First-principles data

Calculations on the BaSbSr(001) surface in I4/mmm with r2SCAN+rVV10 yield a work function of 1.56 eV.